Relaxed structures from a DFT study of a C vacancy near the interface of SiO2 on the polar faces of 4H-SiC (model 3)

They can include metastable forms and reference structures, such as a clean host or a free molecule. Learned potentials proposed many of the starting structures, and made any amorphous part.

A periodic cell (C90H8O62Si119, charge -4), relaxed in r2SCAN:
279
Lattice="11.0972 0 0 -0.4268 11.089 0 -0.2774 0.1456 26.3739" pbc="T T T"
C 7.186 3.74 0.573
C 4.131 4.498 0.588
C 3.228 7.492 0.591
C 5.066 1.491 0.652
C 10.184 3.09 0.744
C 6.301 6.705 0.747
C 5.424 9.604 0.657
C 11.079 0.121 0.788
C 1.982 2.209 0.765
C 1.159 5.255 0.756
C 9.282 6.029 0.787
C 0.287 8.217 0.804
C 8.438 9.099 0.836
C 2.365 10.426 0.851
Si 7.114 1.584 1.035
Si 3.783 2.723 1.214
Si 0.753 3.524 1.349
Si 8.835 4.264 1.272
Si 5.905 4.924 1.252
Si 2.871 5.743 1.262
Si 8 7.267 1.343
Si 4.989 7.927 1.281
Si 4.165 10.898 1.258
Si 9.669 1.378 1.351
Si -0.119 6.486 1.368
Si 1.994 8.678 1.381
Si 10.178 9.51 1.416
Si 7.032 10.306 1.415
Si 1.594 0.579 1.635
C 6.788 1.973 3.164
C 3.752 2.753 3.151
C 0.77 3.506 3.243
C 8.864 4.235 3.194
C 5.884 4.958 3.16
C 2.898 5.727 3.174
C 8.018 7.214 3.23
C 5.011 7.928 3.189
C 4.178 10.882 3.189
C 9.766 1.296 3.279
C -0.093 6.466 3.252
C 2.039 8.667 3.264
C 10.173 9.438 3.293
C 7.162 10.127 3.296
C 1.627 0.552 3.423
Si 6.324 0.306 3.838
Si 8.438 2.501 3.833
Si 5.502 3.206 3.755
Si 2.488 3.993 3.822
Si 7.591 5.462 3.817
Si 4.607 6.194 3.81
Si 3.368 1.045 3.875
Si 0.329 1.801 3.933
Si 10.569 4.734 3.852
Si 1.619 6.941 3.868
Si 9.725 7.702 3.877
Si 6.727 8.42 3.859
Si 3.754 9.167 3.85
Si 0.77 9.894 3.944
Si 8.873 10.664 3.884
C 6.308 0.29 5.748
C 8.453 2.516 5.748
C 5.464 3.246 5.694
C 2.481 3.996 5.733
C 7.592 5.469 5.725
C 4.603 6.204 5.718
C 3.347 1.042 5.769
C 0.347 1.791 5.81
C 10.584 4.736 5.755
C 1.624 6.944 5.765
C 9.728 7.693 5.77
C 6.728 8.41 5.755
C 3.753 9.165 5.753
C 0.775 9.901 5.817
C 8.879 10.648 5.778
Si 6.738 2.02 6.347
Si 5.882 4.968 6.34
Si 1.632 0.553 6.41
Si 9.728 1.29 6.389
Si 3.768 2.772 6.362
Si 0.775 3.514 6.395
Si 8.874 4.238 6.364
Si 2.907 5.713 6.376
Si -0.087 6.46 6.391
Si 8.016 7.188 6.375
Si 5.026 7.922 6.374
Si 2.054 8.665 6.408
Si 10.156 9.415 6.409
Si 7.16 10.144 6.366
Si 4.188 10.889 6.383
C 6.733 2.021 8.237
C 8.883 4.248 8.246
C 5.879 4.978 8.233
C 7.164 10.139 8.246
C 1.624 0.55 8.3
C 9.732 1.283 8.266
C 3.751 2.772 8.252
C 0.773 3.514 8.285
C 2.901 5.717 8.272
C -0.079 6.47 8.283
C 8.028 7.196 8.258
C 5.021 7.923 8.263
C 2.049 8.668 8.299
C 10.166 9.418 8.29
C 4.173 10.884 8.265
Si -0.094 0.056 8.932
Si 8.021 0.781 8.861
Si 5.017 1.531 8.875
Si 2.056 2.281 8.925
Si 10.152 3.009 8.901
Si 7.171 3.757 8.86
Si 4.179 4.486 8.91
Si 1.195 5.237 8.925
Si 9.31 5.969 8.906
Si 6.32 6.699 8.887
Si 3.32 7.432 8.931
Si 0.34 8.191 8.949
Si 8.459 8.925 8.905
Si 5.458 9.649 8.885
Si 2.471 10.395 8.923
C 8.016 0.773 10.722
C 7.174 3.759 10.723
C -0.098 0.066 10.833
C 5.001 1.526 10.752
C 2.057 2.286 10.827
C 10.148 3.005 10.782
C 4.174 4.49 10.809
C 1.188 5.24 10.819
C 9.325 5.973 10.785
C 6.327 6.701 10.76
C 3.309 7.428 10.838
C 8.474 8.929 10.777
C 5.455 9.642 10.766
C 2.464 10.396 10.816
C 0.345 8.205 10.867
Si 6.733 2.02 11.281
Si 1.615 0.556 11.441
Si 9.677 1.292 11.435
Si 0.746 3.513 11.425
Si 8.866 4.252 11.416
Si 5.913 4.977 11.411
Si 8.041 7.19 11.434
Si 5.043 7.906 11.402
Si 7.177 10.141 11.372
Si 4.184 10.881 11.392
Si 3.774 2.776 11.484
Si 2.886 5.693 11.489
Si -0.089 6.472 11.478
Si 2.057 8.685 11.502
Si 10.15 9.438 11.508
C 6.718 1.976 13.067
C 8.885 4.242 13.244
C 5.891 4.957 13.23
C 8.062 7.215 13.246
C 7.151 10.127 13.237
C 1.617 0.579 13.325
C 9.628 1.284 13.34
C 0.724 3.513 13.3
C 5.042 7.876 13.271
C 4.193 10.866 13.273
C 3.794 2.762 13.442
C 2.868 5.671 13.438
C -0.064 6.483 13.388
C 2.089 8.706 13.447
C 10.174 9.463 13.474
Si 6.333 0.325 13.753
Si 0.238 1.791 13.832
Si 6.783 8.356 13.793
Si 3.37 1.017 13.904
Si 8.247 2.62 13.926
Si 10.511 4.752 13.898
Si 4.653 6.122 13.87
Si 5.688 3.247 13.957
Si 2.405 3.901 14.034
Si 1.641 6.973 14.041
Si 9.681 7.682 13.974
Si 3.871 9.144 13.969
Si 8.791 10.661 13.975
Si 0.807 9.984 14.056
Si 7.556 5.289 14.262
C 7.089 3.364 15.214
O 6.402 0.423 15.387
O 6.733 8.318 15.431
O 3.429 0.832 15.536
O 0.105 1.858 15.456
O 4.713 5.967 15.502
H 9.651 7.631 15.462
O 10.392 4.809 15.552
O 4.223 9.115 15.618
O 8.476 10.688 15.625
O 2.082 3.619 15.691
O 1.744 7.137 15.701
O 1.015 10.227 15.718
H 7.142 3.535 16.277
Si 7.115 11.076 16.433
Si 1.029 2.638 16.514
Si 5.587 8.744 16.471
Si 2.402 0.156 16.574
Si 10.571 4.862 17.133
Si 4.72 6.065 17.084
O 1.711 1.427 17.337
Si 1.868 6.755 17.261
O 6.334 9.926 17.309
O 7.905 1.159 17.481
O 5.288 7.528 17.506
O 0.04 3.397 17.556
O 0.637 5.834 17.634
O 3.206 5.944 17.612
O 5.502 4.848 17.79
O 2.728 10.529 17.808
O 9.348 5.471 18.02
O 1.786 7.912 18.4
Si 7.577 1.64 18.958
O 7.018 3.156 19.02
Si 5.714 4.095 19.191
Si 9.623 6.277 19.418
O 10.472 7.681 19.417
Si 2.547 10.548 19.409
O 4.45 3.176 19.629
O 6.483 0.673 19.687
Si 0.875 8.255 19.701
O 8.958 1.6 19.816
O 1.109 9.87 19.819
O 3.779 9.626 19.942
O 3.016 0.959 20.04
O 8.158 6.674 19.963
O 5.971 5.214 20.332
O 10.438 5.212 20.352
O 5.845 7.869 20.479
Si 3.803 2.191 20.75
Si 6.758 6.561 20.754
Si 4.743 8.923 21.035
O 1.329 7.673 21.155
Si 6.224 0.596 21.299
Si 8.97 1.769 21.421
O 4.954 1.517 21.668
O 2.875 3.072 21.73
O 5.555 10.146 21.738
O 9.29 3.302 21.789
Si 10.321 4.544 21.818
O 7.527 1.267 21.971
O 3.791 8.097 22.035
O 10.042 0.818 22.137
O 2.687 5.711 22.087
O 7.109 6.427 22.326
Si 2.412 7.297 22.306
O 0.635 4.103 22.454
Si 2.244 4.254 22.636
O 9.67 5.676 22.744
O 8.628 9.759 23.27
Si 8.262 6.076 23.402
Si 9.338 11.191 23.567
O 1.939 7.646 23.845
O 2.698 4.186 24.196
O 8.631 7.382 24.247
O -0.271 11.114 24.188
O 6.984 2.559 24.312
O 7.818 4.963 24.437
Si 7.987 8.827 24.435
O 5.29 4.325 24.544
O 6.387 8.677 24.524
O 8.819 0.893 24.591
O 5.778 11.15 24.559
O 3.968 6.446 24.732
O 3.88 9.137 24.656
Si 6.758 3.936 25.116
Si 3.897 4.863 25.11
Si 3.091 7.774 25.065
Si 7.281 1.2 25.152
Si 5.296 9.728 25.188
Si 0.751 0.442 25.622
O 1.348 1.998 25.717
O 8.517 9.468 25.802
O 1.665 10.565 25.794
H 4.676 1.601 25.93
H 9.925 3.177 26.022
H 0.821 5.372 26.032
H 6.058 6.869 26.026
H 9.045 6.188 26.071
H 0.013 8.373 26.08

A periodic cell (C90H8O62Si119, charge -3, net moment 1 μB), relaxed in r2SCAN:
279
Lattice="11.0972 0 0 -0.4268 11.089 0 -0.2774 0.1456 26.3739" pbc="T T T"
C 4.131 4.512 0.613
C 3.277 7.49 0.58
C 5.476 9.688 0.61
C 5.062 1.563 0.719
C 10.118 3.028 0.744
C 7.135 3.809 0.712
C 0.025 0.098 0.755
C 1.968 2.215 0.755
C 1.152 5.242 0.754
C 9.292 6.008 0.807
C 6.315 6.75 0.765
C 0.338 8.205 0.809
C 8.521 9.031 0.773
C 2.412 10.444 0.836
Si 7.243 10.496 1.072
Si 3.741 2.766 1.243
Si 9.634 1.276 1.339
Si 0.715 3.507 1.336
Si 8.844 4.267 1.33
Si 5.863 5.013 1.308
Si 2.868 5.756 1.265
Si 8.025 7.274 1.349
Si 5.032 8.005 1.276
Si 4.209 10.916 1.257
Si 6.857 1.979 1.375
Si -0.106 6.488 1.372
Si 2.036 8.687 1.361
Si 10.217 9.495 1.4
Si 1.61 0.576 1.614
C 3.728 2.788 3.173
C 0.75 3.525 3.236
C 8.857 4.266 3.23
C 5.861 5.012 3.203
C 2.891 5.755 3.18
C 8.019 7.246 3.235
C 5.016 7.976 3.184
C 7.183 10.199 3.199
C 4.179 10.914 3.188
C 9.737 1.316 3.265
C 6.727 2.059 3.266
C -0.094 6.486 3.259
C 2.048 8.693 3.256
C 10.178 9.46 3.284
C 1.62 0.574 3.41
Si 6.33 0.31 3.821
Si 5.443 3.28 3.827
Si 2.462 4.024 3.824
Si 7.58 5.508 3.837
Si 4.594 6.252 3.822
Si 6.739 8.498 3.81
Si 3.755 9.201 3.845
Si 3.358 1.069 3.875
Si 0.312 1.818 3.914
Si 8.44 2.536 3.854
Si 10.565 4.76 3.862
Si 1.616 6.972 3.864
Si 9.725 7.731 3.872
Si 0.769 9.915 3.932
Si 8.856 10.679 3.859
C 6.305 0.313 5.742
C 5.44 3.285 5.736
C 2.464 4.023 5.739
C 7.58 5.496 5.742
C 4.589 6.24 5.73
C 6.723 8.445 5.736
C 3.337 1.067 5.773
C 0.333 1.81 5.801
C 8.441 2.539 5.761
C 10.575 4.76 5.764
C 1.616 6.972 5.766
C 9.723 7.717 5.771
C 3.746 9.194 5.753
C 0.768 9.923 5.814
C 8.874 10.668 5.772
Si 6.724 2.041 6.349
Si 1.62 0.574 6.402
Si 9.718 1.304 6.385
Si 3.745 2.796 6.372
Si 0.761 3.534 6.392
Si 8.864 4.264 6.366
Si 5.868 5.007 6.354
Si 2.894 5.742 6.375
Si -0.094 6.487 6.388
Si 8.005 7.223 6.364
Si 5.024 7.958 6.364
Si 2.048 8.692 6.402
Si 10.147 9.44 6.404
Si 7.158 10.168 6.357
Si 4.183 10.915 6.376
C 6.721 2.039 8.242
C 5.867 5.004 8.246
C 1.612 0.57 8.302
C 9.722 1.3 8.268
C 3.735 2.791 8.262
C 0.762 3.532 8.287
C 8.873 4.268 8.252
C 2.888 5.739 8.275
C -0.087 6.491 8.285
C 8.018 7.221 8.257
C 5.013 7.95 8.264
C 2.039 8.691 8.3
C 10.154 9.438 8.298
C 7.158 10.159 8.254
C 4.165 10.907 8.267
Si 10.993 0.074 8.929
Si 8.011 0.799 8.861
Si 5.005 1.551 8.876
Si 2.042 2.299 8.925
Si 10.144 3.024 8.892
Si 7.158 3.773 8.852
Si 4.162 4.507 8.903
Si 1.183 5.256 8.92
Si 9.3 5.995 8.894
Si 6.311 6.727 8.879
Si 3.311 7.455 8.924
Si 0.332 8.212 8.945
Si 8.448 8.94 8.909
Si 5.45 9.673 8.883
Si 2.462 10.416 8.918
C 8.004 0.786 10.732
C 7.162 3.771 10.719
C -0.11 0.08 10.84
C 4.991 1.544 10.76
C 2.044 2.301 10.834
C 10.141 3.014 10.777
C 4.155 4.503 10.805
C 1.176 5.254 10.822
C 9.316 5.993 10.781
C 6.317 6.723 10.759
C 3.298 7.445 10.839
C 8.46 8.933 10.806
C 5.444 9.661 10.771
C 2.454 10.414 10.817
C 0.336 8.22 10.87
Si 6.722 2.034 11.287
Si 1.606 0.57 11.441
Si 9.667 1.305 11.432
Si 0.736 3.527 11.423
Si 8.866 4.265 11.369
Si 5.89 4.996 11.365
Si 8.028 7.192 11.435
Si 5.027 7.928 11.396
Si 7.16 10.154 11.379
Si 4.172 10.899 11.393
Si 3.761 2.789 11.481
Si 2.872 5.712 11.484
Si -0.093 6.488 11.473
Si 2.048 8.704 11.498
Si 10.145 9.452 11.508
C 6.711 1.997 13.085
C 8.889 4.264 13.198
C 5.869 4.986 13.187
C 1.606 0.593 13.328
C 9.616 1.302 13.349
C 0.711 3.526 13.305
C 8.038 7.174 13.296
C 5.028 7.892 13.27
C 7.139 10.129 13.252
C 4.186 10.885 13.279
C 2.858 5.686 13.443
C -0.07 6.496 13.393
C 2.078 8.725 13.445
C 3.785 2.78 13.453
C 10.158 9.473 13.476
Si 6.322 0.34 13.764
Si 0.234 1.801 13.839
Si 6.757 8.363 13.816
Si 3.359 1.028 13.917
Si 8.261 2.646 13.905
Si 5.66 3.283 13.938
Si 10.506 4.765 13.898
Si 4.634 6.144 13.865
Si 2.391 3.917 14.043
Si 1.638 6.995 14.043
Si 9.688 7.695 13.992
Si 3.857 9.162 13.97
Si 8.779 10.671 13.985
Si 7.541 5.293 14.07
Si 0.797 9.998 14.062
C 7.124 3.563 15.165
O 6.414 0.494 15.392
O 3.417 0.83 15.547
O 0.1 1.86 15.46
O 10.284 4.817 15.544
O 4.773 5.967 15.488
H 9.661 7.653 15.479
O 6.712 8.275 15.45
O 4.219 9.127 15.615
O 8.46 10.681 15.629
O 2.061 3.634 15.693
O 1.747 7.17 15.695
O 0.994 10.239 15.719
H 7.154 3.631 16.244
Si 7.103 11.085 16.442
Si 1.021 2.641 16.523
Si 5.562 8.733 16.485
Si 2.387 0.155 16.59
Si 10.529 4.858 17.126
Si 4.703 6.044 17.077
Si 1.852 6.745 17.248
O 1.708 1.437 17.346
O 6.312 9.929 17.293
O 7.9 1.175 17.467
O 0.015 3.402 17.541
O 5.248 7.516 17.512
O 0.601 5.84 17.571
O 3.18 5.897 17.554
O 5.483 4.817 17.762
O 2.691 10.497 17.813
O 9.324 5.455 18.039
O 1.791 7.859 18.423
Si 7.589 1.638 18.959
O 7.02 3.151 19.002
Si 5.69 4.055 19.166
Si 2.564 10.484 19.425
Si 9.622 6.208 19.471
O 10.487 7.602 19.468
O 4.439 3.115 19.591
O 6.506 0.66 19.681
Si 0.892 8.179 19.743
O 8.983 1.581 19.78
O 3.827 9.574 19.901
O 1.143 9.791 19.872
O 8.165 6.587 20.045
O 3.037 0.893 20.056
O 5.915 5.181 20.296
O 10.436 5.1 20.35
O 5.886 7.824 20.51
Si 3.819 2.14 20.743
Si 6.739 6.478 20.79
Si 4.78 8.895 21.024
O 1.36 7.561 21.175
Si 6.26 0.581 21.3
Si 9.053 1.619 21.395
O 4.991 1.507 21.659
O 2.886 3.014 21.721
O 5.595 10.124 21.707
O 9.504 3.089 21.849
Si 10.369 4.445 21.831
O 10.064 0.501 21.953
O 7.565 1.269 21.956
O 3.81 8.09 22.019
O 2.835 5.649 22.063
Si 2.482 7.218 22.301
O 7.021 6.234 22.362
O 0.71 4.165 22.484
Si 2.319 4.223 22.635
O 9.587 5.525 22.715
O 8.89 9.421 23.234
Si 8.181 5.841 23.417
Si 9.474 10.931 23.429
O 2.018 7.501 23.854
O -0.17 11.088 24.12
O 2.759 4.142 24.196
O 8.841 0.634 24.315
O 8.494 7.108 24.326
O 7.805 4.643 24.391
Si 8.094 8.646 24.43
O 5.661 11.128 24.423
O 6.491 8.714 24.529
O 5.31 4.034 24.635
O 3.944 9.018 24.608
O 4.103 6.349 24.742
O 7.158 2.244 24.96
Si 3.963 4.77 25.128
Si 3.178 7.666 25.058
Si 5.31 9.706 25.139
Si 7.446 0.667 25.207
Si 6.779 3.748 25.273
Si 0.794 0.428 25.584
O 1.362 2 25.702
O 8.751 9.231 25.763
O 1.727 10.58 25.777
H 4.81 1.695 25.996
H 9.855 3.175 26.019
H 0.817 5.384 26.029
H 6.074 6.884 26.045
H 9.051 6.158 26.091
H 0.05 8.362 26.086

A periodic cell (C90H8O62Si119, charge -3, net moment 1 μB), relaxed in r2SCAN:
279
Lattice="11.0972 0 0 -0.4268 11.089 0 -0.2774 0.1456 26.3739" pbc="T T T"
C 7.19 3.735 0.573
C 4.135 4.495 0.588
C 3.229 7.49 0.596
C 5.07 1.488 0.654
C 10.187 3.087 0.747
C 5.426 9.601 0.66
C 11.08 0.119 0.792
C 1.985 2.207 0.768
C 1.161 5.252 0.758
C 9.283 6.027 0.791
C 6.302 6.702 0.75
C 0.288 8.215 0.808
C 8.438 9.097 0.839
C 2.366 10.424 0.855
Si 7.119 1.58 1.03
Si 3.786 2.72 1.212
Si 0.756 3.522 1.349
Si 8.838 4.261 1.272
Si 5.908 4.92 1.25
Si 2.874 5.74 1.26
Si 8.001 7.265 1.344
Si 4.99 7.925 1.281
Si 4.167 10.895 1.258
Si 9.671 1.375 1.351
Si -0.117 6.484 1.368
Si 1.995 8.677 1.383
Si 10.179 9.509 1.416
Si 7.032 10.303 1.417
Si 1.595 0.577 1.637
C 6.788 1.972 3.173
C 3.754 2.75 3.154
C 0.771 3.504 3.246
C 8.866 4.232 3.197
C 5.886 4.955 3.163
C 2.899 5.724 3.176
C 8.019 7.212 3.235
C 5.013 7.926 3.193
C 4.179 10.88 3.193
C 9.766 1.293 3.283
C -0.092 6.464 3.256
C 2.039 8.666 3.269
C 10.174 9.435 3.297
C 7.162 10.125 3.301
C 1.628 0.549 3.428
Si 6.325 0.303 3.838
Si 8.439 2.498 3.832
Si 5.503 3.203 3.754
Si 2.49 3.99 3.819
Si 10.57 4.731 3.849
Si 7.592 5.46 3.815
Si 4.608 6.191 3.808
Si 3.755 9.165 3.85
Si 3.369 1.042 3.874
Si 0.33 1.798 3.932
Si 1.621 6.938 3.866
Si 9.726 7.701 3.876
Si 6.728 8.418 3.859
Si 0.77 9.892 3.945
Si 8.873 10.661 3.884
C 5.465 3.244 5.699
C 2.483 3.993 5.735
C 7.593 5.467 5.729
C 4.604 6.202 5.721
C 6.309 0.285 5.755
C 3.348 1.039 5.773
C 0.348 1.788 5.814
C 8.454 2.514 5.753
C 10.585 4.734 5.757
C 1.625 6.942 5.767
C 9.729 7.691 5.775
C 6.729 8.409 5.761
C 3.753 9.163 5.758
C 0.774 9.898 5.824
C 8.879 10.645 5.784
Si 6.739 2.016 6.343
Si 5.883 4.966 6.336
Si 1.633 0.551 6.408
Si 9.728 1.287 6.387
Si 3.769 2.769 6.358
Si 0.776 3.513 6.39
Si 8.876 4.236 6.36
Si 2.907 5.711 6.371
Si -0.085 6.458 6.387
Si 8.017 7.187 6.371
Si 5.026 7.921 6.371
Si 2.055 8.664 6.406
Si 10.154 9.413 6.411
Si 7.162 10.141 6.368
Si 4.189 10.887 6.381
C 6.734 2.016 8.24
C 8.885 4.246 8.249
C 5.879 4.976 8.236
C 1.624 0.547 8.306
C 9.732 1.279 8.27
C 3.751 2.768 8.254
C 0.775 3.512 8.286
C 2.9 5.716 8.272
C -0.077 6.469 8.286
C 8.028 7.194 8.261
C 5.021 7.922 8.267
C 2.049 8.667 8.303
C 10.163 9.415 8.302
C 7.167 10.135 8.259
C 4.174 10.882 8.271
Si 7.171 3.75 8.85
Si -0.093 0.054 8.931
Si 8.021 0.778 8.862
Si 5.018 1.529 8.873
Si 2.057 2.279 8.92
Si 10.156 3.004 8.89
Si 4.175 4.483 8.898
Si 1.196 5.235 8.919
Si 9.312 5.97 8.896
Si 6.321 6.699 8.878
Si 3.32 7.431 8.927
Si 0.342 8.19 8.947
Si 8.457 8.916 8.913
Si 5.458 9.648 8.886
Si 2.472 10.394 8.922
C 8.015 0.768 10.734
C 7.173 3.754 10.719
C -0.1 0.062 10.841
C 5.003 1.527 10.759
C 2.057 2.284 10.831
C 10.153 2.997 10.776
C 4.168 4.486 10.802
C 1.189 5.238 10.821
C 9.327 5.975 10.782
C 6.328 6.704 10.759
C 3.309 7.427 10.841
C 8.47 8.915 10.81
C 5.455 9.642 10.774
C 2.466 10.397 10.82
C 0.347 8.204 10.872
Si 6.733 2.018 11.287
Si 1.617 0.555 11.441
Si 9.678 1.289 11.432
Si 0.749 3.511 11.42
Si 8.878 4.248 11.37
Si 5.901 4.979 11.366
Si 8.038 7.174 11.437
Si 5.039 7.909 11.399
Si 7.171 10.137 11.382
Si 4.184 10.883 11.394
Si 3.773 2.774 11.478
Si 2.885 5.695 11.485
Si -0.081 6.472 11.472
Si 2.059 8.688 11.5
Si 10.156 9.435 11.511
C 6.723 1.986 13.086
C 8.902 4.251 13.2
C 5.879 4.975 13.189
C 1.617 0.583 13.328
C 9.627 1.289 13.347
C 0.723 3.514 13.301
C 8.048 7.161 13.3
C 5.04 7.879 13.273
C 7.151 10.118 13.256
C 4.198 10.875 13.28
C 3.796 2.771 13.448
C 2.871 5.674 13.445
C -0.058 6.485 13.39
C 2.091 8.713 13.445
C 10.17 9.461 13.48
Si 6.334 0.331 13.768
Si 0.244 1.791 13.838
Si 6.769 8.353 13.82
Si 3.37 1.021 13.912
Si 8.273 2.634 13.907
Si 5.671 3.271 13.938
Si 10.52 4.755 13.895
Si 4.646 6.132 13.872
Si 2.403 3.906 14.042
Si 1.649 6.984 14.043
Si 9.7 7.682 13.994
Si 3.869 9.153 13.97
Si 8.791 10.662 13.989
Si 7.552 5.28 14.072
Si 0.811 9.988 14.064
C 7.134 3.554 15.166
O 6.431 0.496 15.396
O 3.429 0.839 15.542
O 0.102 1.861 15.458
O 10.308 4.819 15.541
O 4.788 5.961 15.497
H 9.675 7.637 15.48
O 6.725 8.275 15.455
O 4.232 9.131 15.613
O 8.474 10.685 15.635
O 2.068 3.63 15.691
O 1.754 7.164 15.695
O 1.015 10.235 15.72
H 7.162 3.622 16.245
Si 7.12 11.093 16.45
Si 1.023 2.642 16.521
Si 5.575 8.743 16.485
Si 2.403 0.162 16.585
Si 10.544 4.869 17.124
Si 4.715 6.061 17.087
O 1.71 1.436 17.34
Si 1.863 6.757 17.253
O 6.326 9.937 17.296
O 7.916 1.177 17.487
O 0.019 3.408 17.54
O 5.253 7.535 17.515
O 0.618 5.843 17.584
O 3.192 5.913 17.563
O 5.508 4.858 17.797
O 2.729 10.528 17.808
O 9.33 5.485 18.013
O 1.798 7.888 18.411
Si 7.588 1.652 18.972
O 7.023 3.168 19.012
Si 5.716 4.098 19.201
Si 9.615 6.277 19.425
O 10.477 7.672 19.408
Si 2.552 10.544 19.416
O 4.452 3.173 19.62
O 6.494 0.679 19.686
Si 0.878 8.245 19.708
O 8.969 1.616 19.822
O 1.114 9.861 19.812
O 3.788 9.625 19.937
O 3.017 0.958 20.036
O 8.152 6.676 19.968
O 5.968 5.215 20.34
O 10.432 5.198 20.337
O 5.843 7.867 20.486
Si 3.804 2.191 20.748
Si 6.756 6.561 20.77
Si 4.745 8.926 21.042
O 1.325 7.666 21.16
Si 6.23 0.599 21.301
Si 8.979 1.772 21.432
O 4.957 1.52 21.661
O 2.876 3.077 21.721
O 5.561 10.15 21.736
O 9.299 3.303 21.804
Si 10.327 4.548 21.817
O 7.531 1.274 21.97
O 3.784 8.11 22.039
O 10.045 0.809 22.137
O 2.699 5.715 22.089
O 7.11 6.423 22.338
Si 2.412 7.298 22.314
O 0.643 4.115 22.45
Si 2.252 4.258 22.635
O 9.675 5.695 22.725
O 8.63 9.751 23.274
Si 8.271 6.071 23.407
Si 9.34 11.184 23.569
O 1.935 7.647 23.85
O 2.711 4.18 24.192
O -0.27 11.109 24.191
O 6.969 2.551 24.312
O 8.63 7.374 24.261
O 7.849 4.94 24.432
Si 7.987 8.821 24.44
O 5.307 4.349 24.544
O 6.386 8.67 24.527
O 8.819 0.894 24.585
O 5.779 11.144 24.558
O 3.963 6.449 24.735
O 3.878 9.138 24.661
Si 7.28 1.195 25.147
Si 6.768 3.934 25.113
Si 3.905 4.865 25.108
Si 3.087 7.775 25.069
Si 5.297 9.723 25.189
Si 0.753 0.439 25.623
O 1.35 1.995 25.721
O 8.514 9.469 25.806
O 1.666 10.562 25.799
H 4.678 1.597 25.933
H 9.927 3.175 26.025
H 0.822 5.369 26.034
H 6.06 6.868 26.029
H 9.045 6.186 26.075
H 0.014 8.371 26.084
